When ZrTl₂Se₃ (P2₁/m, No. 11) is calculated with HSEsol, the volume is 27.6 Å³ per atom.

When A15 SnMo₃ is calculated with OFR2, the energy of formation is 0.05 eV per atom.

When Cr₈O₂₁(012) surface (P-1, No. 2) is calculated with r²SCAN+U, the surface energy is 0.23 J/m².

When HfTiZnN (Cmcm) is calculated with r²SCAN, the volume is 14.0 Å³ per atom.

We ran r²SCAN on YNi4B (P6/mmm) and found that its bulk modulus is 174 GPa.

When Ge2Sb2Se5 (P-3m1) is calculated with r²SCAN+rVV10, the net moment is 0.00 μB per atom.

When RuY₃O₆(31-42) surface (R-3, No. 148) is calculated with r²SCAN (remark: may be polar), the surface energy is 1.36 J/m².

When LaB₂C (R-3m, No. 166) is calculated with derived from r²SCAN and from the RPA on formation and cohesion (on r²SCAN's orbitals), the excess of the RPA's formation energy over the functional's is 0.06 eV per atom.

When AlCu₂BSe₄ (I-4, No. 82) is calculated with r²SCAN, the theoretical band gap is 1.83 eV.

When CuHf₃Si₃(312) surface (C2/m, No. 12) is calculated with r²SCAN, the work function is 3.92 eV.

When zinc-blende CdSe (F-43m, No. 216) is calculated with G₀W₀@r²SCAN, the theoretical excess of the least direct gap over the band gap by G0W0, before the exciton is 0.00 eV.

When Sc₂Co₂O₃Se₂ (Immm, No. 71) is calculated with r²SCAN+U, the shear modulus is 48 GPa and the Young's modulus is 126 GPa.